DFT results

According to rev-vdW-DF2, SnPtSSe₃ in Pm has a ΔEf of -0.4 eV atom⁻¹.